DFT results

the silver magnesium gallium telluride AgMgGaTe3 [Cm] was studied in r²SCAN and r²SCAN+rVV10, where its highest polar longitudinal frequency equals 284 cm-1.
the lithium barium zirconium fluoride LiBaZr2F11 [I4/m] was studied in r²SCAN, where its highest polar longitudinal frequency equals 619 cm-1.
Within r²SCAN+U and HSE06, Mn2VO3(PO4) [Cm] is found to have a highest polar longitudinal frequency of 1131 cm-1.
the copper niobium sulfide CuNbS3 [Pnma] was studied in r²SCAN, where its highest polar longitudinal frequency equals 440 cm-1.